Simulation summary

ZnPb4Te2Se3 in Cm by PET-OMat-S (machine-learned potential) (remark: without LO-TO splitting) → highest phonon wavenumber at q = 0 (without LO–TO splitting) 160 1/cm
Sn3Br4I2 in P-3m1, -2% (0001) biaxial strain by rev-vdW-DF2 → electron effective mass m* 0.45 m_0
Zn3Ga3Si2TaO14 in P321, using the Zn3Al3Si2TaO14 cell parameters by r2SCAN (remark: doubtful) → hole effective mass (harmonic mean over directions) 7.181 m_0
Cu4SnSb in P4mm by LDA → atomic volume 15.2 Å³ per atom
ZrCo2Sb2 in P-3m1, at 3 GPa by vdW-DF3-opt2 → atomic volume 17.8 Å³ per atom
FeB-type TiSi in Pnma, +2.4% shear strain between [001] and [100] by r2SCAN → average DOS within approximately ±0.2 eV of the Fermi level 0.281 states/eV per atom, E(ε) − E(0) 2.748 meV per atom, shearing stress (τ) 2.471 GPa
ordered Mg0.5Hg0.25Zn0.25Te in P3m1 by SCAN → formation energy from the elements -0.64 eV/atom
SnSi4Ge4C in Cm, +2.25% (100) biaxial strain, out-of-plane dimension fixed by r2SCAN → mean nearest-neighbour distance 2.268 Å, smallest first-neighbour distance of germanium 2.395 Å, longest Ge bond length in the first coordination shell 2.655 Å
Mn2Fe3Co5 in P4/mmm by PBEsol → mean nearest-neighbour distance 2.413 Å, lattice constant a 2.430 Å, mean bond length between the Co site and its 12 nearest neighbours 2.435 Å
Na4ZnP2 in R-3m by vdW-DF-cx → hole effective mass (harmonic mean over directions) 0.873 m_0
HfZrPt2Pd4 in P4/mmm, -1.6% biaxial strain in the (110) plane by PBEsol → calculated VBM–CBM gap 0.00 eV
ordered In0.25Sc0.25Al0.5N in P3m1 by MACE-MPA-0 (machine-learned potential) → C11 248.3 GPa, C12 110.2 GPa, C13 101.9 GPa, C33 272.4 GPa, C44 -11.69 GPa
Cs2AuAs in Cmcm by r2SCAN → atomic volume 37.1 Å³ per atom
Pd5Cu3 in P4/mmm by LDA (remark: doubtful: it includes the strain energy of another functional's geometry) → formation energy from the elements -0.06 eV/atom
TiCo5Pt4 in P4/mmm by TM → net magnetization 0.94 μB per atom
NdScAs in I4/mmm by SevenNet-l3i5 (machine-learned potential) → C44 29.59 GPa, ν_VRH 0.296, longitudinal wave velocity of the polycrystalline aggregate 4.288 km/s, vt (polycrystal) 2.307 km/s, Debye temperature ΘD from the average sound velocity 266.5 K
La2MnZnAs2S2 in P-4m2 by BLYP → largest single-site spin moment (m_max) 3.644 μB
Cu3AgAl3 in P1, P1 order with 50% unlike pairs by r2SCAN → atomic volume 13.7 Å³ per atom
SbBS in R-3m, using the SbBSe cell parameters by mBEEF → average DOS within approximately ±0.2 eV of the Fermi level 0.130 states/eV per atom
MnAu2Ag6 in P-1, +2% [100] uniaxial strain, lateral dimensions fixed by PBEsol+DMFT → largest long-lived d-shell local moment in the paramagnetic state 3.855 μB, largest unscreened (instantaneous) d-shell local moment 3.927 μB
ordered ZrSe1.2Te0.8 in P-3m1, +1% (0001) biaxial strain, out-of-plane dimension fixed by HSE12s+SOC → calculated VBM–CBM gap 0.00 eV
InGaAl2Sb4 in P222, +2.25% shear strain between [010] and [100] by WC → average DOS within approximately ±0.2 eV of the Fermi level 0.373 states/eV per atom
Mn3Cu2Zn3 in Immm by TM → average DOS within approximately ±0.2 eV of the Fermi level 0.686 states/eV per atom, spin polarization ratio near the Fermi energy -48.74 %, largest single-site spin moment (m_max) 3.517 μB
AuZn2 in Immm, using the AuAg2 cell parameters by LDA (VWN) (remark: doubtful) → mean carrier speed at the Fermi energy 11.83 10⁵ m/s
Ca3RuFe2O9 in P4/mmm by HSE06 → calculated VBM–CBM gap 0.00 eV
CeIrCoSi2 in F222 by PBEsol → formation energy from the elements -0.93 eV/atom
SiSe2 in P21/c, -2% uniaxial strain parallel to [010] by HSE06 → calculated Eg^dir 3.237 eV, E(ε) − E(0) 0.589 meV per atom, applied uniaxial stress (σ > 0 for tension) -0.359 GPa
ordered RbSr0.5Ca0.5As0.5P0.5 in Pm, +1.5% uniaxial strain parallel to [100] by HSE06 → calculated VBM–CBM gap 1.83 eV
Pd2Co3In3 in P-62m by PBEsol+DMFT → calculated VBM–CBM gap 0.00 eV
GdCo2Ge2 in I4/mmm by PET-OMat-S (machine-learned potential) → atomic volume 16.2 Å³ per atom
MgS in R3m by r2SCAN → Debye temperature ΘD from the average sound velocity 377.6 K
Ti4CoGa3 in P4/mmm by r2SCAN+rVV10 → atomic volume 14.6 Å³ per atom